First-principles data

Q: What does r2SCAN give for the intermetallic Au2CdSn (111) surface (P21/m)?
A: The specific surface energy is 0.60 J m-2.

Q: What does HSE06 give for Mg2Sn2AsP3 (C2)?
A: The calculated smallest direct gap is 1.88 eV, the calculated E_gap with SO coupling is 1.86 eV, the calculated density is 3.68 g/cm^3 and the energy above the convex hull of competing phases is 2 meV per atom.

Q: What does band alignment in G0W0 (on r2SCAN's bands) give for the (10-14) facet of TlErTe2 (thallium erbium telluride) (R-3m) (atoms: as cut) (remark: 4f levels left out)?
A: The IP (G0W0) is 4.39 eV and the electron affinity from one-shot GW is 2.94 eV.

Q: What does HSE06 give for Cs12SrHg11Sb12Se36 (Cm)?
A: The calculated smallest direct gap is 2.02 eV, the calculated E_gap with SO coupling is 1.90 eV, the calculated density is 5.37 g/cm^3 and the energy above the convex hull of competing phases is 49 meV per atom.

Task: estimate the r2SCAN+rVV10 result for BaSb2P (C2/m).
Answer: bulk elastic modulus 36 GPa

Q: What does r2SCAN+rVV10 give for CeAgZnAs2 (cerium silver zinc arsenide) (P3m1)?
A: The V/N is 22.1 Å³/atom.

Task: estimate the HSE06 result for RbV3O8 (rubidium vanadium oxide) (P21/m).
Answer: calculated smallest direct gap 3.61 eV

Task: estimate the r2SCAN+rVV10 result for Cu2HgSiSe2S2 (C2).
Answer: magnetic moment per atom 0.00 μB per atom

Q: What does r2SCAN give for A15 Ti3Pd?
A: The calculated density is 6.43 g/cm^3, the energy above the convex hull of competing phases is -5 meV per atom, the cohesive energy Ec is 4.87 eV atom⁻¹ and the density of states at the Fermi energy is 0.85 per eV per atom.

Task: estimate the r2SCAN+rVV10 result for Ga2BiTe (gallium bismuth telluride) (P4/mmm) (remark: with most of the surface rearranged).
Answer: elongation of the equilibrium morphology 1, Wulff shape flatness 1.2, Wulff-averaged surface energy 0.42 J m-2, 5 nm particle formation energy 0.039 eV atom⁻¹ and area fraction of {001} facets in the Wulff shape 0.0 %

Q: What does r2SCAN+rVV10 give for Ba5SiO4Br6 (C2/c)?
A: The V/N is 26.7 Å³/atom.

Q: What does r2SCAN give for CdV2O6 (cadmium vanadium oxide) (Pnma)?
A: The shear modulus G is 37 GPa and the modulus of elasticity is 100 GPa.

Q: What does r2SCAN+rVV10 give for In2MoO6 (indium molybdenum oxide) (P42/mnm)?
A: The enthalpy of formation is -1.95 eV atom⁻¹.

Q: What does r2SCAN give for intermetallic FeCo5Al4 (P4/mmm)?
A: The highest magnetic moment on any atom is 3.04 Bohr magnetons, the saturation magnetisation μ_0M_s is 0.57 T, the unsigned degree of spin polarisation at EF is 50 % and the energy of the lowest non-ferromagnetic order relative to the ferromagnetic state is 8 meV per magnetic atom.

Task: estimate the r2SCAN result for the intermetallic TiRh2Sn2 (0001) surface (P-3m1).
Answer: work function 4.14 eV

Q: What does r2SCAN give for Zr3Ge (I-4)?
A: The shear modulus G is 58 GPa and the modulus of elasticity is 148 GPa.

Task: estimate the r2SCAN+rVV10 result for Bi8HgGe7Se20 (P3m1).
Answer: V/N 26.0 Å³/atom

Q: What does r2SCAN give for an interstitial fluorine atom (F_i) in LuBiO2 (lutetium bismuth oxide) (R-3m)?
A: The single-atom fluorine binding energy in the host is 2.79 eV, the partial atomic volume of a single added F atom is 5.9 Å3 and the difference in total cell magnetic moment (with minus without one interstitial F atom) is 0.00 Bohr magnetons.

Task: estimate the the study of adsorption in HSE06 (starting from r2SCAN's structures) result for the ordered Mg0.25Zn0.75O (010) surface (Cm) (remark: at this coverage).
Answer: adsorption energy E_ads of H at the HSE06 level 0.58 eV

Task: estimate the HSE06 result for Sb2(SeO3)3 (P21/c).
Answer: V/N 17.9 Å³/atom

Task: estimate the r2SCAN result for the (011) surface of LuMg4Al3Cr4S16 (P2/m).
Answer: specific surface energy 1.12 J m-2

Q: What does r2SCAN give for BaAgSeF (P4/nmm)?
A: The V/N is 22.5 Å³/atom.

Q: What does r2SCAN+rVV10 give for Rb13Ir26Sb26O (I4/m) (no spin)?
A: The calculated band gap Eg is 0.00 eV.

Task: estimate the the study of a defect (r2SCAN, against HSE06's band edges) result for an interstitial copper atom (Cu_i) in ordered In0.5Al0.5N (Pna21).
Answer: defect formation energy E_f (EF at midgap, most favorable chemical potentials) 2.88 eV and midgap interstitial formation energy E_form relative to the elemental phase 2.65 eV

Task: estimate the PBEsol result for Sc2Hf3N4 (scandium hafnium nitride) (P-3m1).
Answer: V/N 12.5 Å³/atom

Q: What does r2SCAN give for the (201) surface of Pr2MgSi2 (P4/mbm)?
A: The specific surface energy is 1.14 J m-2.

Q: What does r2SCAN give for Cs2GeTe3O12 (R-3m)?
A: The calculated density is 5.95 g/cm^3, the energy above the convex hull of competing phases is -68 meV per atom and the cohesive energy Ec is 3.99 eV atom⁻¹.

Q: What does r2SCAN+rVV10 give for ZrCd7Zn8Sn16Sb32 (P-4)?
A: The bulk elastic modulus is 47 GPa.

Q: What does HSE06 give for Tl5Al3Se8 (thallium aluminum selenide) (P-42m)?
A: The calculated band gap Eg is 1.07 eV.

Q: What does r2SCAN give for the intermetallic Pt2Bi5 (11-1) surface (C2/c)?
A: The specific surface energy is 0.51 J m-2.

Task: estimate the HSE06 result for BaYFe2O5 (Pmma).
Answer: energy of the lowest non-ferromagnetic order relative to the ferromagnetic state -161 meV per magnetic atom

Task: estimate the r2SCAN+rVV10 result for AgAlSeS (I212121).
Answer: calculated density 4.53 g/cm^3 and cohesive energy Ec 3.97 eV atom⁻¹